DFT results

Formula	Symmetry	Case	Theory	Remark	Result
Ti3CN2 (001) surface	P4/nmm	12.7 Å slab	r2SCAN meta-GGA	-	computed band-gap energy 0.00 eV
In5AlP6	C2	Ge substituting for P (site 3 of 3), 1 in 18	HSE06 hybrid DFT	doubtful: it includes the strain energy of another functional's geometry	substitutional energy 2.17 eV
MgY2Se3	I4/mmm	(110) surface, 11.2 Å film	mBEEF	-	average DOS within approximately ±0.2 eV of the Fermi level 0.367 states/eV per atom
Pb2CdSeTe2	P3m1	-	WC	doubtful: the gap is so narrow that the bands may be inverted	hole eff. mass (directional harmonic avg.) 0.747 m_0
Pt4Ni4Ga	-	(100) film, ~8 Å thick, indexed on the ordered crystal's axes, outermost Ni replaced by Co	HSE06 hybrid DFT	-	workfunction 4.36 eV
MgLaZn2In	I-4m2	(100) surface, 6.6 Å film	HSE06 hybrid DFT	doubtful	average DOS within approximately ±0.2 eV of the Fermi level 0.667 states/eV per atom
InAl4As4Sb	R3m	neutral As-on-Sb antisite, 40-atom cell	r2SCAN meta-GGA	-	average displacement of first-nearest-neighbor atoms away from the defect site -0.132 Å; largest host-atom relaxation distance 0.153 Å
MgCdSTe	I212121	-	CAM-B3LYP	-	computed largest energy gap near the Fermi level 4.691 eV; computed energy of the lowest unoccupied state relative to the highest occupied state 4.691 eV